Calculated properties

crystal & symmetry & system & method & remark & result \\
\hline
diamond cubic silicon & Fd-3m & pair made of a substitutional In impurity and Fe at an interstitial site, minimum-energy configuration at every charge state & HSE06 & - & P$_{min}$ (q = 0), lowest principal value of the elastic dipole tensor P$_{ij}$ (P > 0 for expansion) 8.6 eV; intermediate principal elastic dipole component, charge 0 (sign convention: positive = expansive) 10.6 eV; highest principal component of the elastic dipole tensor, P$_{max}$ (charge state 0, positive for expansion of the host) 11.1 eV \\
amorphous InGaO_x (In/Ga = 1/2) & - & O atom (bonded to 2 In and 2 Ga at 1.86 to 2.55 Å), pristine structure from quench run 8 & HSE06 on r2SCAN geometries & such values missed their lab check; a learned potential made the glass & ¹⁷O QCC (C_Q) 4.20 MHz \\
α-cristobalite SiO2(101) with 4.9 single silanols per nm² & - & reaction O-GaMe2* + N2O → O-GaMe(OMe)* + N2 (oxidant's insertion; following O-H* + GaMe3 → O-GaMe2* + CH4; the grafted Ga is bonded to one O and one OH of the surface), 1.63 nm² cell & HSE06-D3(BJ)//r2SCAN+rVV10 & - & computed band gap of the thin slab before the reaction step (surface states included) 6.05 eV; vacuum-aligned highest occupied eigenvalue of the initial slab -7.37 eV; slab LUMO energy relative to vacuum before the reaction step -1.32 eV; computed energy gap of the thin slab including surface states at the reaction's saddle point 3.26 eV; computed thin-slab band gap including surface states after the reaction and removal of any gaseous product 6.34 eV; highest occupied level of the slab relative to the vacuum level after the reaction and removal of any gaseous product -7.56 eV \\
hydroxylated m-HfO$_2$(-111) with 2.3 terminal and 2.3 bridging OH groups per nm² & - & band of the symmetric Hf-O stretch of OH bonded to two Hf (mixed with the bend of OH bonded to two Hf; one mode per cell) at the reacting site after the step OH* + MeSO3H → O3SMe* + H2O, slab model with a cell area of 1.3 nm² & GGA-PBEsol & such values missed their lab check in r2SCAN+rVV10; the product may have lower forms; less sure, as it couples to atoms that were held & harmonic wavenumber 451 cm-1 \\
borosilicate glass (Si$_{30}$B$_8$O$_{72}$ model, Si:B = 15:4) & - & one CO2 molecule, at one cell's bottleneck, in a ring of 7 Si, 3 B and 10 O atoms, centred 2.44 Å from the nearest atom of the undisturbed glass, closest contact C to O 2.69 Å & r2SCAN on r2SCAN+rVV10 geometries & not checked against measurements; the glass is a bond-switching model & gas permeation barrier, taken as the maximum insertion energy along the easiest path through the glass with respect to the free gas 0.44 eV; activation energy for diffusion, from the most stable site to the top of the easiest path through the glass 0.61 eV \\
free-standing HfO$_2$ slab (parent phase: monoclinic P21/c, orientation: (111), cation layers: 6) & - & clean, 1 La-for-Hf substitution and 1 H interstitial per surface cell of 49 Å², dopants in the outermost cation layer & r2SCAN+rVV10 & not checked against measurements & effective coordination number averaged over La sites 5.7; mean La bond distance 2.422 Å; average Bader charge on the lanthanum atoms 2.18 e; shortest La–H distance 3.15 Å; avg. bond-vector change (far from dopants) 0.01 Å \\
Si$_2$H$_6$* → 2 SiH$_3$* on Si-precovered Mo(321) (5.4 Si/nm²) & - & periodic surface cell of 1.11 square nanometres & harmonic transition-state theory on r2SCAN+rVV10//rev-vdW-DF2 & the same calculation in rev-vdW-DF2 missed its lab check on clean surfaces' barriers; an adsorbed state may be short-lived; the barrier may be far too high, as the top wasn't joined to the reactant; no saddle, as the path falls straight to the products; further bonds break past the saddle & log10 of the reverse rate coefficient in s⁻¹ per surface site at 300 °C, for unit coverages of the reacting species -4.3 \\
niobium trialuminide & I4/mmm & He bound to the Nb vacancy, He coordinated by 12 Al, vacancy formation energy included, He referenced to He gas and removed Nb to elemental Nb & PBEsol on rescaled r2SCAN geometries & not checked against measurements & solution energy without ZPE correction 3.36 eV; zero-point-corrected dissolution energy (zero-point term from r²SCAN) 3.44 eV \\
zinc blende gallium arsenide & F-43m & Pt at an interstitial site, charge-neutral & PBEsol (partly with r2SCAN force constants) + T-matrix and Boltzmann transport & the same calculation in r2SCAN missed its lab check; rough, as an atom is too loosely held to be harmonic & k$_L$ (300 K, defect conc. 1e17 cm⁻³) 35.8 W m⁻¹ K⁻¹; lattice thermal conductivity at room temperature for a defect concentration of 1 × 10¹⁸ cm⁻³ 34.7 W m⁻¹ K⁻¹; lattice thermal conductivity κ$_l$ (300 K, 1e19 defects/cm³) 28.6 W m⁻¹ K⁻¹; lattice thermal conductivity (LTC) with 1 × 10^20 defects/cm^3 at room temperature 14.3 W m⁻¹ K⁻¹; κ$_L$ at room temperature with 1 × 10²¹ defects/cm³ 4.40 W m⁻¹ K⁻¹ \\
LiNbO3-type lithium tantalate & - & Pd at the Li position & HSE06 & less sure for a partly filled d or f shell; a charge may not be stable; the host's gap is unsure & transition level ε(2+/3+) measured from the VBM 2.29 eV; transition level ε(2+/3+) measured down from the CBM 3.14 eV; transition level ε(+/2+) measured from the VBM 2.34 eV; transition level ε(+/2+) measured down from the CBM 3.08 eV \\
β-silicon nitride & - & pair made of Mg at the Si position and a Si antisite on the N site, charge +1, on the N site with 3 Si at 1.73 Å, atom: Si with 3 N at 1.88 to 2.02 Å, part of the defect & PBEsol ΔSCF on r2SCAN geometries & such values missed their lab check; the frozen core may make Si's shifts 10 to 20% too large & Si 2p core-electron binding energy shift (ΔCEBE) relative to the pristine lattice -0.49 eV \\
dissociative ionization of gaseous SnF$_4$(PH$_3$) to SnF$_4$⁺ + PH$_3$ + 2e⁻ by electron impact & - & - & CCSD(T)//ωB97X-D3(BJ) & not checked against measurements & reaction threshold energy from thermochemistry at 0 K 14.87 eV \\
Ni in place of one N atom in the top plane of the N-terminated ε-TaN(10-11) surface & - & - & RPBE on rescaled rev-vdW-DF2 geometries & the same calculation in rev-vdW-DF2 missed its lab check on pure metals & substitution energy (Ni taken from ferromagnetic solid Ni, N returned to gaseous NH3 minus 3/2 H2) 1.71 eV; energy of the impurity at this site relative to the same kind of site 4.8 Å deep (negative means more stable here) -3.22 eV \\
adsorbate-free GaN(10-10) & - & reaction WF6 → WF5* + F* (dissociative adsorption), 0.99 nm² simulation cell & r2SCAN+rVV10 & - & product-state bond length of the newly formed W–N bond 1.91 Å; product-state bond length of the newly formed F–Ga bond 1.76 Å \\
aqueous cleavage of the Si-O bond of SiF-O at a corner of the cube Si8O12, whose other corners bear H (a cluster model of SiO2) by HF with H3O⁺ & - & 3 more waters included explicitly, 1 mol dm⁻³ etchant with its components already associated, proceeds associatively & PBE0-D3(BJ)/SMD//B3LYP-D4 & this method missed its lab check & overall free-energy barrier ΔG‡ (25 °C, largest climb from the reactants or any earlier minimum) 81.7 kJ mol⁻¹; base-10 logarithm of the per-bond Eyring rate in s⁻¹ at 25 °C and a pre-associated etchant concentration of 1 mol L⁻¹ -1.5 \\
bilayer of MoSiGeN4 (N-Si-N-Mo-N-Ge-N from the bottom) on MoSi2N4 midway between AbBcBbA BaAcAaB and AbBcBbA CbBaBbC stacking & - & stacking notation starts at the bottom, capitals mark anions, common in-plane lattice imposed on the layers & HSE06-D3(BJ) on r2SCAN+rVV10 geometries & not checked against measurements; sensitive to the layer spacing, which this method didn't relax & energy relative to AbBcBbA BaAcAaB stacking 51.71 meV per unit cell \\
[Pb(C$_3$H$_4$N$_2$)(H$_2$O)$_5$]²⁺ + C$_3$H$_4$N$_2$ ⇌ [Pb(C$_3$H$_4$N$_2$)$_2$(H$_2$O)$_4$]²⁺ + H$_2$O in water & - & ligand, in any protonation state: pyrazole & PBE0-D3(BJ)/SMD//B3LYP-D4 with 12 explicit outer waters & the same calculation in ωB97M-V/SMD missed its lab check; the method's mean absolute error on like measurements is 3.3 log units & lg K for complex formation at 25 °C -0.2 \\
N(CH3)3 adsorbed on Al-terminated NiAl(100) & - & - & optB88-vdW//rev-vdW-DF2 & the same calculation in rev-vdW-DF2 missed its lab check on binding energies & harmonic-oscillator adsorption free energy at 10 Pa, 200 °C 0.06 eV; harmonic-oscillator adsorption free energy at 10 Pa, 300 °C 0.31 eV; harmonic-oscillator adsorption free energy at 10 Pa, 400 °C 0.56 eV \\
an In dangling bond (backed by two P and one O) near the interface of Al2O3 on In-terminated InP(001) & - & 0.4 Å into the InP from interface 2, the lower cation-terminated (001) face of InP against Al2O3, total charge 0, reaction: In• + NH3 → In-NH2 + H & HSE06 + transition-state theory with a kT/h prefactor & one path at one site in one model; the released atom ends up bonded, not free; not checked against measurements & log10 of the backward rate constant in s⁻¹, including ZPE correction, at 125 °C 3.1; log10 of the backward rate constant in s⁻¹, including ZPE correction, at 400 °C 7.3 \\
freestanding ZrO$_2$ membrane with (101) faces and 6 cation layers, derived from the tetragonal P42/nmc polymorph & - & indexed on a 3.6 × 3.6 × 5.2 Å cell, with 2 H2O taken up on each face, doped with 1 La for Zr and 1 interstitial H per 45 Å² cell, dopants in the middle layers & r2SCAN+rVV10 & not checked against measurements; sensitive to the arrangement of H; the k-mesh can miss a band edge & ionization energy of the surface with the higher vacuum level 7.06 eV; ionization potential (IP) at the face with the lower vacuum level 6.47 eV; electron affinity (EA) at the higher-vacuum-level face 2.75 eV; electron affinity χ at the face with the lower vacuum level 2.16 eV; computed VBM–CBM gap (counting any surface states) 4.30 eV \\
SiH2CH3 adsorbed on Co/Si-terminated CoSi(100) precovered with 2.6 acac per nm² & - & 1.56 nm² cell, acac: acetylacetonate & r2SCAN+rVV10//rev-vdW-DF2 & the same calculation in rev-vdW-DF2 missed its lab check on clean surfaces; the slab's lower magnetic state isn't used; the clean surface's cell may differ in width & change in adsorption energy relative to the clean surface (positive = weaker binding) 1.36 eV \\
4H-silicon carbide & P6$_3$mc & Pd at the Si position, 4H polytype, charge 0, spin 1, on the hexagonal site of Si, about Cs symmetry, nucleus: C with 4 Si at 1.87 to 1.89 Å, 4.79 Å from the atom with the most spin & DD-PBE0 on HSE06 geometries & the ground state is unsure & carbon-13 contact hyperfine coupling 5.97 MHz; anisotropic ¹³C HFC A$_{aniso}$ (A∥ = A$_{iso}$ + 2A_aniso) 1.26 MHz; Voronoi spin population of the atom 0.023 electrons \\
amorphous multicomponent oxide with In, Ga and Zn cations in a mole ratio of 2:3:1 & - & O atom (bonded to 2 Ga and 1 Zn at 1.83 to 1.92 Å), pristine structure from quench run 4 & HSE06 on r2SCAN geometries & such values missed their lab check; a learned potential made the glass & ¹⁷O QCC (C_Q) 4.89 MHz \\
polar o-ZrO$_2$ co-doped on the cation sublattice with Y (6.25%) and W (3.12%) & - & no applied stress, one SQS realization with cell contents Zr$_{29}$Y$_2$WO$_{64}$ & GGA-PBEsol & not checked against measurements & arithmetic mean of the Voigt and Reuss bulk moduli 198 GPa; shear modulus (Voigt–Reuss–Hill average) 99 GPa \\
amorphous multicomponent oxide with In, Ga and Zn cations in a mole ratio of 1:4:1 & - & O atom (neighbours Ga at 1.86 Å (which has 4 O), Zn at 1.90 Å (4 O), Ga at 1.98 Å (4 O); 2.57 Å from the defect) at an O vacancy (charge +1; the missing O was bonded to 2 Ga and 1 Zn; nearest metals Ga at 1.7 Å, Ga at 2.5 Å, Zn at 2.6 Å, Ga at 2.9 Å and Ga at 3.5 Å) & HSE06 on r2SCAN geometries & a learned potential made the glass; it may ionize in a larger cell; this form is never the stable one in HSE06 & s-like net spin within the atom's PAW radius 0.014 electrons; l = 1 projected spin population in the atom's PAW augmentation sphere 0.034 electrons \\
zircon-type ZrSiO$_4$ & - & pair made of Al at the Si position and H at an interstitial site, minimum-energy configuration at every charge state & r²SCAN & the pair may not be bound; not checked against measurements & transition level ε(2-/0) measured from the VBM 4.32 eV; linear pressure coefficient of ε(0/-2) − E$_{VBM}$ 10 meV/GPa; d[E$_C$ − ε(0/-2)]/dP 17 meV/GPa \\
bare α-Al2O3(1-102) & - & surface Al atom (bonded to 5 O, and to Cl of the adsorbate; 0.3 Å below the adsorbate-free surface's top heavy atom) beside intact adsorbed HfCl4, coverage 0.82 per nm² & HSE06 ΔSCF on r2SCAN+rVV10 geometries & its lab check passed, but had no case like this; its calibration, in a metal, may not carry over & Al 2p3/2 core-level binding energy (CLBE, from the surface's pre-adsorption vacuum level, aligned to one measured peak) 79.53 eV \\
hydroxylated hexagonal La2O3(0001), with 10.0 OH per nm² & - & reaction O-AlCl2* + H2O → O-AlCl(OH)* + HCl (co-reactant's ligand exchange; following O-H* + AlCl3 → O-AlCl2* + HCl; the grafted Al is bonded to one O and one OH of the surface), 1.20 nm² cell & rev-vdW-DF2//r2SCAN+rVV10 & r2SCAN+rVV10 missed its lab check on barriers; other bonds change too; the barrier may be largely the molecule's release from another site; the products lie above the transition state; the saddle covers only part of the step; the saddle may be that of another motion & ΔE‡ (from the adsorbed state) 0.84 eV; apparent barrier referenced to separated reactants 0.08 eV; energetic span of the reaction path, desorption included (largest rise from any state to a later one) 1.72 eV \\
the third transition state in the aqueous oxidation of the Si-H bond of SiH(GeH3)(OH)-H (a cluster model of SiGe) by peracetic acid & - & 3 further explicit waters, etchant at 1 mol/L, multistep oxidation; at this point: H-O forms, Si-H breaks, O-O breaks and 3 H transfers & B3LYP-D4/C-PCM & - & interatomic distance r(Si-H) for the bond to the departing group 1.586 Å; imaginary frequency (absolute value) 587 cm-1 \\
Al3Ti & I4/mmm & free-standing 1.83 nm thick (101) film, D022 structure, 21 atomic layers, both faces Al-terminated and cut 0.87 Å above the next Al layer & r²SCAN & - & separation of atomic planes 1 and 2 from the top after relaxation 0.718 Å; separation of atomic planes 2 and 3 from the top after relaxation 0.838 Å; separation of atomic planes 3 and 4 from the top after relaxation 0.953 Å \\
cubic diamond (carbon) & - & substitutional Ti impurity, charge +1, spin 1/2, about C1 symmetry, nucleus: C with 4 C at 1.52 to 1.55 Å, 3.86 Å from the atom with the most spin, the higher in isotropic coupling's size of 2 such & HSE06 & - & carbon-13 contact hyperfine coupling 16.6 MHz; anisotropic ¹³C HFC A$_{aniso}$ (A∥ = A$_{iso}$ + 2A_aniso) 4.76 MHz; Voronoi spin population of the atom 0.033 electrons; spin-up minus spin-down s occupation in the atom's PAW sphere 0.003 electrons; local p-channel spin population (PAW-sphere projection) 0.023 electrons \\
Se-site Hf in free-standing 2H-MoSe$_2$ single layer & - & - & rev-vdW-DF2 & not checked against measurements & E$_f$(q=0) relative to hcp Hf and solid Se 2.51 eV \\